Simulation summary

| crystal | space group | case | theory | 1D u_rms(Ba) at 298 K (r2SCAN) [Å] |
|---|---|---|---|---|
| BaInPbH | P3m1 | element: Ba | r²SCAN, harmonic | 0.127 |